Ge(100)-(2×1), with one H on each dimer atom, etch step (*Ge)2(*GeH)GeH + H(g) → (*Ge)(*GeH)GeH2 + *Ge• (H• breaking the Ge-Ge back bond), 1.28 nm² cell; r2SCAN+rVV10; product-state length of the new Ge-H bond: 1.53 Å